Computed values

ZnSc6S5 (space group C2/m) / DFT-r2SCAN / R(450 nm) 40 % / R(550 nm) 54 % / R(633 nm) 58 % / R(650 nm) 59 %
ScWMo2 (space group Imm2) / DFT-r2SCAN / smallest molybdenum–molybdenum separation d_min 2.68 angstrom / W–Mo nearest-neighbor distance 2.69 angstrom / Sc–Mo nearest-neighbor distance 2.79 angstrom
Bi2O3 (space group Pbcn) / DFT-r2SCAN / effective hole mass parallel to a 1.0 m₀ / hole mass parallel to the c-axis 2.3 m₀ / hole eff. mass (b direction) 4.1 m₀
Li3Sc2AlS6 (space group C2/m) / DFT-r2SCAN / mean atomic volume 17 Å³/atom
CaAgZn2 (space group Cmcm) / DFT-r2SCAN / R(450 nm) 67 % / R(550 nm) 74 % / R(633 nm) 72 % / R(650 nm) 72 %
CuInZrS3 (space group No. 63) / DFT-r2SCAN / In NQCC (absolute value) 36.7 MHz / highest-frequency In NQR line 5.91 MHz / EFG Vzz (Zr) 2.89 ×10²¹ V/m² / asymmetry parameter of the electric field gradient at Zr 0.31 / Zr NQCC (absolute value) 12.3 MHz / highest-frequency Zr NQR line 3.62 MHz
V5B2P (space group No. 140) / DFT-r2SCAN / R(450 nm) 51 % / R(550 nm) 54 % / R(633 nm) 54 % / R(650 nm) 54 %
CaAgAu2Zn4 (space group No. 166) / DFT-r2SCAN / D(EF) with spin-orbit interaction 0.31 per eV per atom
Cs3ScSb2 (space group Ibam) / r²SCAN+rVV10 shifted to the HSE06 gap / calculated absorption onset relative to the band gap 0.31 eV / direct-transition absorption onset at α = 10 × 10⁴ cm⁻¹ 2.17 eV / direct optical absorption coefficient α at λ = 589 nm 7.3 per μm / ideal solar cell efficiency for a 0.5 μm thick absorber with direct absorption only 22.7 %
C3H6Cl9N7OP6 (space group P-1) / r²SCAN+rVV10 / O 2p orbital occupancy per atom 4.7 / occupied O 2p band centre relative to the VBM -3.98 eV / N 2p orbital occupancy per atom 4.3 / occupied N 2p band centre relative to the VBM -3.01 eV / Cl 3p orbital occupancy per atom 5.2 / occupied Cl 3p band centre relative to the VBM -2.78 eV
Ba2Rh2In (space group No. 15) / DFT-r2SCAN / maximum ρλ over the transport axes 46.6 ×10⁻¹⁶ Ω m²
Cs2RuCl4F2 (space group No. 139) / r²SCAN+rVV10 / Ru–F nearest-neighbor distance 1.89 angstrom / Ru–Cl nearest-neighbor distance 2.35 angstrom / Cs–Cl nearest-neighbor distance 3.52 angstrom
UFe3B2 (space group No. 191) / DFT-r2SCAN / U-site μ_spin magnitude (incl. SOC) 1.80 μB / Fe-site μ_spin magnitude (incl. SOC) 1.28 μB / total spin magnetic moment with spin-orbit coupling 1.37 μB per formula unit
TlPb2Ta3O10 (space group No. 123) / DFT-r2SCAN / mean atomic volume 15 Å³/atom
PrIr2Ge2 (space group No. 129) / DFT-r2SCAN / bulk elastic modulus 167 GPa
La5S7 (space group C2/m) / r²SCAN+rVV10 / volume-specific absorption cross-section σ_abs/V of a small sphere in H₂O (400–700 nm) 1.8 μm²/μm³ / volume-specific absorption cross-section σ_abs/V of a small sphere in H₂O (700–1350 nm) 5.2 μm²/μm³